DFT results

Task: estimate the r2SCAN meta-GGA result for the lithium indium rhodium oxide LiInRh₄O₈ (space group F4̄3m, No. 216).
Answer: shear modulus 48.9 GPa, Young's modulus 133 GPa, Poisson ratio 0.36, density 6.79 g/cm³, hydrostatic bulk modulus 165 GPa and universal anisotropy index 0.23

Q: What does r2SCAN meta-GGA give for Ni2NbAl (space group Fm-3m)?
A: The shear modulus is 60.8 GPa, the Young's modulus is 165 GPa, the Poisson ratio is 0.36, the density is 7.49 g/cm³, the hydrostatic bulk modulus is 199 GPa and the universal anisotropy index is 1.5.

Task: estimate the r2SCAN meta-GGA result for the Fe-Ru-Zn-Ga compound FeRu₄ZnGa₂ (space group P4/mmm, No. 123).
Answer: shear modulus 105 GPa, Young's modulus 272 GPa, Poisson ratio 0.30, density 10.4 g/cm³, hydrostatic bulk modulus 226 GPa and universal anisotropy index 0.76

Q: What does r2SCAN meta-GGA give for the tantalum manganese silicide Ta₄MnSi (space group P4/mcc, No. 124)?
A: The shear modulus is 114 GPa, the Young's modulus is 288 GPa, the Poisson ratio is 0.27, the density is 13.8 g/cm³, the hydrostatic bulk modulus is 207 GPa and the universal anisotropy index is 0.11.

Task: estimate the r2SCAN meta-GGA result for the Y-Ru-Sn compound YRu₄Sn₆ (space group I4̄2m, No. 121).
Answer: shear modulus 62.4 GPa, Young's modulus 162 GPa, Poisson ratio 0.29, density 8.66 g/cm³, hydrostatic bulk modulus 131 GPa and universal anisotropy index 0.04

Task: estimate the r²SCAN+rVV10 result for the manganese tin selenide MnSn₃Se₄ (space group Cmmm, No. 65).
Answer: shear modulus 29.9 GPa, Young's modulus 76.7 GPa, Poisson ratio 0.28, density 6.02 g/cm³, hydrostatic bulk modulus 59.2 GPa and universal anisotropy index 1.8

Q: What does r2SCAN meta-GGA give for the Ta-V-Ru compound Ta₅VRu₄ (space group P4/mmm, No. 123)?
A: The shear modulus is 90.6 GPa, the Young's modulus is 243 GPa, the Poisson ratio is 0.34, the density is 14.4 g/cm³, the hydrostatic bulk modulus is 250 GPa and the universal anisotropy index is 0.16.

Q: What does r2SCAN meta-GGA give for the Sr-Mg-Au-Zn compound Sr₂MgAu₄Zn₃ (space group P4̄m2, No. 115)?
A: The shear modulus is 14.8 GPa, the Young's modulus is 41.4 GPa, the Poisson ratio is 0.40, the density is 9.00 g/cm³, the hydrostatic bulk modulus is 66.7 GPa and the universal anisotropy index is 1.4.

Task: estimate the r2SCAN meta-GGA result for the Ti-Pd-Zn-Ga compound TiPd₄Zn₂Ga (space group P4/mmm, No. 123).
Answer: shear modulus 40.1 GPa, Young's modulus 111 GPa, Poisson ratio 0.39, density 9.68 g/cm³, hydrostatic bulk modulus 165 GPa and universal anisotropy index 5.1

Task: estimate the r2SCAN meta-GGA result for the Ti-Rh-Ir compound Ti₃Rh₂Ir (space group P4/mmm, No. 123).
Answer: shear modulus 71.5 GPa, Young's modulus 193 GPa, Poisson ratio 0.35, density 10.1 g/cm³, hydrostatic bulk modulus 208 GPa and universal anisotropy index 0.25

Task: estimate the r²SCAN+rVV10 result for Y₄PSe₂ (space group R3̄m, No. 166).
Answer: shear modulus 46.3 GPa, Young's modulus 115 GPa, Poisson ratio 0.24, density 5.11 g/cm³, hydrostatic bulk modulus 74.3 GPa and universal anisotropy index 0.73

Task: estimate the r2SCAN meta-GGA result for HfCuZn (space group P-62m).
Answer: shear modulus 65.4 GPa, Young's modulus 170 GPa, Poisson ratio 0.30, density 10.9 g/cm³, hydrostatic bulk modulus 140 GPa and universal anisotropy index 1.6

Q: What does r2SCAN meta-GGA give for the lanthanum iridium germanide La₄IrGe₃ (space group Pmm2, No. 25)?
A: The shear modulus is 24.3 GPa, the Young's modulus is 65.5 GPa, the Poisson ratio is 0.35, the density is 7.62 g/cm³, the hydrostatic bulk modulus is 70.6 GPa and the universal anisotropy index is 1.0.

Q: What does r2SCAN meta-GGA give for the Mg-Ag-In compound Mg₄AgIn₂ (space group Cmmm, No. 65)?
A: The shear modulus is 24.2 GPa, the Young's modulus is 62.0 GPa, the Poisson ratio is 0.28, the density is 4.57 g/cm³, the hydrostatic bulk modulus is 45.8 GPa and the universal anisotropy index is 0.49.

Q: What does r2SCAN meta-GGA give for the Sr-La-Cu compound SrLaCu₃ (space group Cmcm, No. 63)?
A: The shear modulus is 11.5 GPa, the Young's modulus is 30.6 GPa, the Poisson ratio is 0.33, the density is 5.72 g/cm³, the hydrostatic bulk modulus is 28.1 GPa and the universal anisotropy index is 1.2.

Task: estimate the r²SCAN+rVV10 result for C₁₆H₂₀Mo₆N₆O₂₂Zn (space group P1̄, No. 2).
Answer: shear modulus 16.5 GPa, Young's modulus 42.6 GPa, Poisson ratio 0.29, density 2.94 g/cm³, hydrostatic bulk modulus 26.9 GPa and universal anisotropy index 2.6

Q: What does r²SCAN+rVV10 give for BaGeS3 (space group P21/c)?
A: The shear modulus is 16.3 GPa, the Young's modulus is 41.8 GPa, the Poisson ratio is 0.28, the density is 3.87 g/cm³, the hydrostatic bulk modulus is 31.0 GPa and the universal anisotropy index is 0.81.
Experiment gives BaGeS3 (orthorhombic) a density of 3.83 g/cm³ (calculated from X-ray cell).

Task: estimate the r2SCAN meta-GGA result for the Cr-Ni-Pt compound CrNiPt₂ (space group P4/mmm, No. 123).
Answer: shear modulus 113 GPa, Young's modulus 289 GPa, Poisson ratio 0.28, density 15.2 g/cm³, hydrostatic bulk modulus 219 GPa and universal anisotropy index 0.45

Task: estimate the r2SCAN meta-GGA result for the Zr-Mn-Rh compound Zr₄MnRh₃ (space group P4/mmm, No. 123).
Answer: shear modulus 41.6 GPa, Young's modulus 114 GPa, Poisson ratio 0.37, density 8.45 g/cm³, hydrostatic bulk modulus 140 GPa and universal anisotropy index 0.35

Q: What does r2SCAN meta-GGA give for the Ta-Nb-Ru compound TaNb₂Ru₃ (space group Pmma, No. 51)?
A: The shear modulus is 91.6 GPa, the Young's modulus is 245 GPa, the Poisson ratio is 0.34, the density is 11.7 g/cm³, the hydrostatic bulk modulus is 251 GPa and the universal anisotropy index is 0.42.

Q: What does r2SCAN meta-GGA give for BaCu3Se3 (space group Pm-3n)?
A: The shear modulus is 7.1 GPa, the Young's modulus is 20.6 GPa, the Poisson ratio is 0.45, the density is 6.03 g/cm³, the hydrostatic bulk modulus is 65.6 GPa and the universal anisotropy index is 0.41.

Task: estimate the r2SCAN meta-GGA result for the Mn-Rh-In compound Mn₂Rh₃In (space group Cmmm, No. 65).
Answer: shear modulus 83.4 GPa, Young's modulus 215 GPa, Poisson ratio 0.29, density 9.91 g/cm³, hydrostatic bulk modulus 173 GPa and universal anisotropy index 0.55

Q: What does r2SCAN meta-GGA give for the Y-Au-Ga compound YAuGa₃ (space group I4mm, No. 107)?
A: The shear modulus is 39.4 GPa, the Young's modulus is 104 GPa, the Poisson ratio is 0.32, the density is 8.60 g/cm³, the hydrostatic bulk modulus is 97.2 GPa and the universal anisotropy index is 0.26.

Task: estimate the r2SCAN meta-GGA result for Gd(OH)2Cl (space group P21/m).
Answer: shear modulus 26.6 GPa, Young's modulus 68.7 GPa, Poisson ratio 0.29, density 5.19 g/cm³, hydrostatic bulk modulus 46.2 GPa and universal anisotropy index 5.0